Simulation summary

* cation-ordered wurtzite Zn3WN4: evGW0 from r2SCAN least direct gap by evGW0 4.21 eV